Simulation summary

crystal & system & functional & remark & adsorption-induced change in the spin magnetic moment of the ferromagnetic slab [μB per molecule] \\
\hline
bare Ni(111) & ordered monolayer of the thiol C12H23F3S (R-SH → RS* + ½ H2, R = 12,12,12-trifluorododecyl), 3.21 molecules per nm², 1 per cell & r2SCAN+rVV10 on rev-vdW-DF2 geometries & not checked against measurements; uncertain by about 0.2 μB & -0.4 \\
bare Co(0001) & ordered monolayer of the alkyne C8H6 (R-C≡CH → RCC* + ½ H2, R = phenyl), 3.17 molecules per nm², 1 per cell & r2SCAN+rVV10 on rev-vdW-DF2 geometries & not checked against measurements; uncertain by about 0.2 μB & -0.2 \\